Computed values

HSE06 gives a CuMoO4(110) slab in Cmcm, orthorhombic (14.4 Å film) a largest single-site spin moment (m_max) of 0.995 μ_B.

PET-MAD-S 1.6 (machine-learned potential) predicts that Ag2HgSiS3Se in Cm, monoclinic has a lowest q = 0 optical phonon frequency ν_opt (minus sign if imaginary) of 22.14 cm^-1.

TASK gives the (100) surface of BaPt2Ga2 in P4/nmm (8.9 Å film) a workfunction of 2.87 eV.

LDA gives a Hg2Zn3Se2Te3(11-20) slab in R3m, rhombohedral (4.3 Å film) a conduction band minimum below the vacuum level of 3.76 eV.

HSE06 gives a CeCoC2(010) slab in Cc, monoclinic (5.2 Å film) (remark: doubtful: it includes the strain energy of another functional's geometry) a surface energy of 1.46 J/m2.

PBEsol gives a (10-10) film of Zr2CoGa3 (about 9 Å thick (on the ordered crystal's own axes), with Sn for the outermost Ga) a workfunction of 3.82 eV.

PBEsol predicts that a neutral Sr vacancy in Ba2SrAg in R3m (28-atom cell) has an average DOS within approximately ±0.4 eV of the Fermi level of 1.242 states/eV per atom.

HSE06 gives a Pd6CuZn2(100) slab in Fmmm, orthorhombic (8.0 Å film) a workfunction of 4.87 eV.

r²SCAN+SOC gives a Hf3ZnGa3(100) slab in C2/m, monoclinic (9.5 Å film) a workfunction of 4.01 eV.

HSE06 predicts that a Ba9Ga4(110) slab in I4/m, tetragonal (9.4 Å film) (remark: doubtful: it includes the strain energy of another functional's geometry) has a surface energy of 0.48 J/m2.

vdW-DF3-opt2 gives Pb at the Ta position in Ta2Co in I4/mcm, tetragonal (25% Pb) an average DOS within approximately ±0.4 eV of the Fermi level of 0.865 states/eV per atom.

SevenNet-l3i5 (machine-learned potential) predicts that Sr2NbSbO7 in Cm, monoclinic has a bulk modulus B_0 of 112 GPa.